Calculated properties

[PET-MAD-S 1.6 (machine-learned potential)] TiTa5 (P21/m): ΔE_f = 0.02 eV atom⁻¹
[DFT (PBEsol)] MgHgZn2Se4 (magnesium mercury zinc selenide) (I-42m): ΔE_f = -0.67 eV atom⁻¹
[OFR2] Ta-Ir compound TaIr2 (I41/amd) (remark: doubtful: it includes the strain energy of another functional's geometry): ΔE_f = -0.67 eV atom⁻¹
[BEEF-vdW] Cu5Al4 (I4/mmm) (remark: doubtful: it includes the strain energy of another functional's geometry): ΔE_f = -0.13 eV atom⁻¹
[hybrid DFT (HSE06)] Zn3Ga2Sn3N8 (zinc gallium tin nitride) (P-4): ΔE_f = -0.07 eV atom⁻¹
[DFT (LDA)] Mg-Zr-Sn compound MgZr6Sn (P-6m2): ΔE_f = -0.21 eV atom⁻¹
[PET-OMAD-S+D3(BJ) (machine-learned potential)] HfTeSe4 (P2/m), sheet, 1 layer: ΔE_f = -0.47 eV atom⁻¹
[MACE-MPA-0 (machine-learned potential)] ScAl5N6 (scandium aluminum nitride) (P31m): ΔE_f = -1.48 eV atom⁻¹
[PET-OMat-S (machine-learned potential)] NbAu2Zn3 (P4/mmm): ΔE_f = -0.18 eV atom⁻¹
[hybrid DFT (HSE06)] Ba4Hg2AsP3 (Cm): ΔE_f = -0.97 eV atom⁻¹
[hybrid DFT (HSE06)] monoclinic indium orthovanadate (C2/m): ΔE_f = -2.11 eV atom⁻¹
[DFT (PBEsol)] Ti5Ru6Sb (titanium ruthenium antimonide) (Immm): ΔE_f = -0.67 eV atom⁻¹
[SG4] Hf5Si4 (hafnium silicide) (P41212) (remark: doubtful: it includes the strain energy of another functional's geometry): ΔE_f = -0.93 eV atom⁻¹
[hybrid DFT (HSE06)] BaPbHfNbO6 (F-43m) (remark: doubtful: it includes the strain energy of another functional's geometry): ΔE_f = -2.76 eV atom⁻¹
[DFT (PBEsol)] thortveitite-type dicobalt diphosphate: ΔE_f = -1.70 eV atom⁻¹
[DFT (r2SCAN)] Zr-Ag-Zn compound Zr4AgZn (P4/mmm): ΔE_f = -0.16 eV atom⁻¹